First-principles data

r2SCAN predicts that ferroelectric LiTaO3 (R3c) has a theoretical energy band gap of 4.36 eV. Experimentally, it has a band gap of 4.7 eV.
PBE gives a sheet of Sb8Se6Te5S (remark: doubtful: it includes the strain energy of another functional's geometry) a ΔE_mix vs. isostructural 2D Sb4Se3Te3 and 2D Sb4Se3S3 of 4.045 meV atom⁻¹.
PBE predicts that P_{Al}^{0} (next to 1 N) in GaAl3N3P (P3m1) (32-atom cell) has a density of states within about 0.4 eV of the Fermi energy of 0.035 states/eV per atom.
PBEsol gives pyrite-type palladium(II) fluoride(001) surface (10.5 Å film) (remark: doubtful: the cells may differ in a second way, such as a distortion that only some of them made, so their differences needn't come from the stated change) an ionization potential of 6.47 eV.